HSE06 gives a Ga vacancy near the interface of Al2SiO5 on GaN(0001) (3.5 Å into the GaN from interface 1, the Ga face, (0001), of GaN against Al2SiO5, at a site bonded to 4 N) (remark: one site in one model; a metastable level; the defect moves or rebonds away from this site; includes a wider rearrangement of the stack; not converged with the cell's size; this method missed its lab check) a Fermi level position above the GaN VBM where the stable charge state changes between +2 and +1 of 2.30 eV, a conduction band minimum of GaN minus the (+2/+1) charge transition level of 0.91 eV, an E(+2/+1) − EV, with EV of amorphous Al2SiO5 of 3.08 eV, a thermodynamic transition level (+2/+1), energy below the conduction band minimum of amorphous Al2SiO5 of 2.63 eV and a Fermi level position above the GaN VBM where the stable charge state changes between +2 and -1 of 2.05 eV.
HSE06 predicts that a near-interface V_N in a pseudomorphic Al0.5Ga0.5N/GaN(0001) heterostructure (3.5 Å into the Al0.5Ga0.5N from interface 1, the Ga face, (0001), of GaN against Al0.5Ga0.5N, at a site bonded to 2 Al + 2 Ga) (remark: one site in one model; a metastable level; this method missed its lab check) has a Fermi level position above the GaN VBM where the stable charge state changes between +3 and +2 of 0.73 eV, a conduction band minimum of GaN minus the (+3/+2) charge transition level of 2.48 eV, a Fermi level position above the Al0.5Ga0.5N VBM where the stable charge state changes between +3 and +2 of 1.02 eV, a conduction band minimum of Al0.5Ga0.5N minus the (+3/+2) charge transition level of 3.13 eV, a Fermi level position above the GaN VBM where the stable charge state changes between +2 and +1 of 0.54 eV and a conduction band minimum of GaN minus the (+2/+1) charge transition level of 2.67 eV.